Calculated properties

hydroxylated monoclinic ZrO2(-111), with 4.5 bridging OH per nm², reaction O-H* + Ru(dmpd)2 → O-Ru(dmpd)* + Hdmpd (Ru(dmpd)2 = bis(2,4-dimethylpentadienyl)ruthenium), 1.33 nm² cell, gas at 10 Pa by transition-state theory on optB88-vdW//r²SCAN+rVV10 (remark: r2SCAN+rVV10 missed its lab check on sticking probabilities) → activation energy of the reaction from the adsorbed state, from the local Arrhenius slope at 250 °C 1.21 eV, log10[k(250 °C)/s⁻¹] for the adsorbed precursor state reacting 0.6, log10 of the rate constant of the reverse reaction in s⁻¹ at 250 °C 6.2, log10 of the reaction probability per surface collision at 250 °C -6.9